Calculated properties

When a single Mn adatom on Mo(110) with both in-plane lattice constants reduced by 1.5% is calculated with r2SCAN+rVV10, the shortest distance to an Mo atom at the most stable adsorption site is 2.62 Å, the elevation above the unadsorbed surface's outermost atom at the energetically lowest site is 2.08 Å, the atoms-in-molecules (AIM) charge at the lowest-energy site is 0.25 e and the magnitude of the adatom's Hirshfeld magnetic moment (spin only) at the lowest-energy site is 4.39 μB.